Calculated properties

In₂SeTe (space group Cm, #8) (-2.4% uniaxial strain along [100], other dimensions held) was studied in PBE+D4, where its electron effective mass m* equals 0.07 m₀.